formula, space group, case, theory, volume [Å³/atom]
RuCoIr intermetallic, #107, -, PET-OMat-S (machine-learned potential), 13.1
scandium aluminum oxide (Sc₃AlO₆), #8, -0.8% [010] uniaxial strain, PBE, 11.5